Cs₂I₆Pt in Fm3̄m, no. 225, Te atom occupying an I lattice site, 16.7% Te by PBEsol (remark: doubtful) => total magnetic moment per cell 0.251 μ_B, largest local magnetic moment (spin contribution) 0.083 μ_B
GaIn₂N₃ in Imm2, no. 44, neutral H in an interstitial position, 30-atom cell by PBEsol => calculated HOMO-LUMO energy gap ΔEHL 0.000 eV
AsKMg in Pmmn, no. 59, Bi atom occupying a Mg lattice site, under -3% of biaxial strain in the (100) plane (on the ordered crystal's own axes), 1 in 8 by PBE => a-axis length 4.440 Å, cell parameter along the b axis 4.777 Å, cell length c 7.632 Å, mean dopant-site bond length (CN = 4) 2.951 Å, relative change in volume per atom 3.263 %
antifluorite Mg₂Sn(111) surface in Fm3̄m, no. 225, 11.8 Å film by LDA (remark: doubtful: it includes the strain energy of another functional's geometry) => γ_surf 0.53 J m-2
CGeSi₂(100) surface in Pmn2₁, no. 31, 10.0 Å film by optB88-vdW (remark: doubtful: it includes the strain energy of another functional's geometry) => γ_surf 0.59 J m-2
L12 Au3Ag in Pm-3m, Pb substituting for Ag, 1 in 8 by r2SCAN => average DOS within approximately ±0.4 eV of the Fermi level 0.301 states/eV per atom
ordered W₀.₂₅Mo₀.₇₅S₂ in Pmm2, no. 25, neutral W-on-Mo antisite defect (site 1 of 3), 24-atom cell by PBE+D3(BJ) => mean outward NN displacement Δr around the defect 0.002 Å, maximum atomic displacement in the host lattice 0.005 Å
ordered Zr₀.₈Ti₀.₂C in C2/m, no. 12 by PBE => average DOS within approximately ±0.2 eV of the Fermi level 0.155 states/eV per atom
Ga₃S₂Te, 2D sheet by PBEsol => valence band maximum below the vacuum level 5.68 eV
ordered Mg₀.₂₅Cd₀.₂₅Zn₀.₅O in Cm, no. 8, Cu atom occupying a Zn lattice site (site 2 of 2), 1 in 8 by PBEsol (remark: doubtful: it includes the strain energy of another functional's geometry) => substitutional energy 2.67 eV
Ge₂Sc₂Te₅ in P3̄m1, no. 164, neutral H in an interstitial position, 36-atom cell by LDA (VWN) => calculated largest gap near EF 0.317 eV, calculated HOMO-LUMO energy gap ΔEHL 0.317 eV
HfZr2TiN2 in Amm2, B substituting for N (next to 2 Hf, 2 Ti and 2 Zr), 1 in 8 by PBE => average DOS within approximately ±0.4 eV of the Fermi level 0.531 states/eV per atom
ordered Ge₁.₅Si₁.₅N₄ in Pm, no. 6, neutral Ge vacancy (site 3 of 3), 28-atom cell by PBE (remark: doubtful) => largest local magnetic moment (spin contribution) 0.590 μ_B
wurtzite ZnSe in P63mc, (11-20) surface, 7.9 Å film by LDA => γ_surf 0.53 J m-2; vs measured: ZnSe (F-43m): surface energy 0.6 J/m² ((110) face, fracture energy, fracture experiments)
AgCl₆CsKSb in F4̄3m, no. 216 by revPBE+D3(BJ) => mh* (harmonic average over directions) 0.408 m_e, isotropic shear modulus μ (Hill approximation) 10.45 GPa, Young's modulus (Voigt–Reuss–Hill average) 27.85 GPa, ω_max(Γ) of the simulation cell 278.4 cm^-1, Poisson's ratio (Voigt–Reuss–Hill average) 0.333, polycrystalline longitudinal sound velocity 3.544 km/s
Br₂NbSSe in Cm, no. 8 by rev-vdW-DF2 (remark: doubtful: it includes the strain energy of another functional's geometry) => ΔHf -1.00 eV/atom
ordered Ge₀.₅Si₀.₅O₂(001) surface in P2₁, no. 4, 7.1 Å film by HSE06@PBE => E_vac − E_CBM 4.92 eV
AlGaS₃ in C2/m, no. 12 by PBEsol => compression modulus 79 GPa
CGe₃ in P6̄m2, no. 187, neutral C vacancy, 32-atom cell, Ge-rich by PBEsol => defect formation enthalpy ΔHf 2.13 eV
AsBaCdF in P4/nmm, no. 129, Cu atom occupying a Cd lattice site, 1 in 8 by LDA => substitutional energy 0.72 eV
ordered Zr₀.₅Ti₀.₅Si₂(010) surface in Amm2, no. 38, 7.2 Å film by PBE => work function φ 4.34 eV
BCLa in I4mm, no. 107, Lu atom occupying a La lattice site, 1 in 8 by LAK => average DOS within approximately ±0.4 eV of the Fermi level 0.138 states/eV per atom
GeMg₂O₂Se₂ in Cm, no. 8 by PBE0@PBE => calculated bandgap energy 2.35 eV
N₂ScY(010) surface in C2/m, no. 12, 6.6 Å film by PBEsol => average nearest-neighbor distance ⟨dNN⟩ 2.116 Å, z_max − z_min of the slab's atomic positions 4.996 Å, shortest nearest-neighbor distance 2.042 Å
O₆Sr₂TaTi in Fm3̄m, no. 225 by PBE => ΔHf -3.03 eV/atom
ordered GaTe₀.₅Se₀.₅ in R3̄m, no. 166 by PBEsol => a-axis length 3.964 Å, cell length c 19.51 Å, crystal density 6.490 g/cm³, average nearest-neighbor distance ⟨dNN⟩ 2.780 Å, shortest nearest-neighbor distance 2.751 Å
ordered In₀.₄Ga₀.₄Al₀.₂As in Cm, no. 8 by PBE0 => calculated largest gap near EF 1.190 eV, calculated HOMO-LUMO energy gap ΔEHL 1.190 eV
HfMnNb₂P₂ in Pmn2₁, no. 31 by PBE => magnetic moment per atom 0.35 μB per atom
ordered Al₁.₅Ga₀.₅O₃ in Cm, no. 8, neutral O vacancy (site 5 of 6), 40-atom cell, from the pure elements by r2SCAN => defect formation enthalpy ΔHf 7.06 eV
ScAl3O6 in R3, neutral Al vacancy (site 3 of 3), 40-atom cell by PBE => total magnetic moment per cell 3 μ_B, largest local magnetic moment (spin contribution) 0.265 μ_B
NbO₄Y in P2₁, no. 4 by PBEsol => mh* (harmonic average over directions) 1.755 m_e, isotropic shear modulus μ (Hill approximation) 79.57 GPa, Young's modulus (Voigt–Reuss–Hill average) 202.5 GPa, Poisson's ratio (Voigt–Reuss–Hill average) 0.273, polycrystalline longitudinal sound velocity 6.630 km/s
TaSTe in R3m, sheet, 1 layer by r2SCAN => average DOS within approximately ±0.2 eV of the Fermi level 0.726 states/eV per atom